Simulation summary

crystal	case	method	remark	result
amorphous oxide of In and Zn in the atomic ratio 1:2	In atom (bonded to 6 O; 3.20 Å from the defect) at interstitial H (charge -1; as H on metal; nearest metals In at 1.9 Å, Zn at 2.0 Å, In at 2.2 Å, In at 3.2 Å and In at 3.2 Å)	HSE06 on r2SCAN geometries	such values missed their lab check, which had only other elements; a learned potential made the glass; usually not the lowest form at this charge; the sign means little, as η is near 1	¹¹⁵In quadrupole coupling C_Q (eQV_zz/h) 213 MHz
amorphous indium gallium zinc oxide with an atomic ratio of In:Ga:Zn = 3:1:2	In atom (neighbours O at 2.04, 2.15, 2.16 and 2.28 Å; H at 1.86 Å; nearest metal Ga at 3.23 Å; 1.86 Å from the defect) at an O vacancy holding two H (charge 0; as two H on metals; the missing O was bonded to 2 In, 1 Ga and 1 Zn; nearest metals In at 2.0 Å, In at 2.2 Å, Ga at 2.3 Å, Zn at 2.8 Å and Ga at 3.3 Å)	r²SCAN	such values missed their lab check, which had only other elements; a learned potential made the glass; includes a lasting rearrangement of the glass	¹¹⁵In quadrupole coupling C_Q (eQV_zz/h) 168 MHz; EFG asymmetry parameter η 0.33
amorphous indium gallium zinc oxide with an atomic ratio of In:Ga:Zn = 3:2:1	In atom (bonded to 5 O at 2.07 to 2.23 Å), quenched structure 3, no defects	r²SCAN	such values missed their lab check, which had only other elements; a learned potential made the glass	¹¹⁵In quadrupole coupling C_Q (eQV_zz/h) 264 MHz; EFG asymmetry parameter η 0.71
amorphous oxide of In and Ga in the atomic ratio 1:2	In atom (bonded to 6 O; 3.26 Å from the defect) at interstitial H (charge -1; as a hydroxyl; nearest metals Ga at 2.5 Å, Ga at 2.6 Å, In at 2.7 Å, In at 3.2 Å and Ga at 3.2 Å)	LAK on r2SCAN geometries	such values missed their lab check, which had only other elements; a learned potential made the glass; metals trap two of the electrons, and in HSE06 such forms are almost never as stable as charge +1	¹¹⁵In quadrupole coupling C_Q (eQV_zz/h) -101 MHz
amorphous indium gallium zinc oxide with an atomic ratio of In:Ga:Zn = 2:3:1	In atom (bonded to 6 O at 2.11 to 2.43 Å), quenched structure 8, no defects	HSE06 on r2SCAN geometries	such values missed their lab check, which had only other elements; a learned potential made the glass	¹¹⁵In quadrupole coupling C_Q (eQV_zz/h) -198 MHz
amorphous oxide of In and Zn in the atomic ratio 5:1	In atom (bonded to 5 O; 3.98 Å from the defect) at an O vacancy holding one H (charge +1; as H on metal; the missing O was bonded to 3 In; nearest metals In at 1.9 Å, In at 2.0 Å, In at 2.1 Å, In at 3.6 Å and In at 3.7 Å)	HSE06 on r2SCAN geometries	such values missed their lab check, which had only other elements; a learned potential made the glass	¹¹⁵In quadrupole coupling C_Q (eQV_zz/h) 276 MHz
amorphous In-Ga-Zn oxide (In:Ga:Zn = 2:1:3)	In atom (bonded to 6 O at 2.10 to 2.39 Å), defect-free, quenched sample 3	HSE06 on r2SCAN geometries	such values missed their lab check, which had only other elements; a learned potential made the glass	¹¹⁵In quadrupole coupling C_Q (eQV_zz/h) 148 MHz
low-density a-InGaZnO4 model with ρ = 5.53 g·cm⁻³	In atom (bonded to 5 O; 3.73 Å from the defect) at an O vacancy holding one H (charge -1; as H on metal; the missing O was bonded to 3 In and 1 Zn; nearest metals Zn at 2.1 Å, In at 2.3 Å, In at 2.5 Å, In at 2.5 Å and In at 2.8 Å)	r²SCAN	such values missed their lab check, which had only other elements; a learned potential made the glass; it may ionize in a larger cell; metals trap two of the electrons, and in HSE06 such forms are almost never as stable as charge +1	¹¹⁵In quadrupole coupling C_Q (eQV_zz/h) 115 MHz; EFG asymmetry parameter η 0.50